Computed values

WIr2Rh (space group Amm2), neutral W vacancy (site 2 of 2), 32-atom cell
functional: r²SCAN
average outward displacement of the defect's nearest neighbors: 0.003 Å
greatest distance moved by any host atom: 0.040 Å